When the Cu-decorated Σ3(111)/[1-10] coherent twin GB in fcc-Ir (1.3 solute atoms per nm²) is calculated with DFT-PBEsol (remark: the same calculation in r2SCAN missed its lab check), the solute segregation energy from its most stable site in bulk Ir to the most favourable segregation site (negative for exothermic segregation) is -0.22 eV.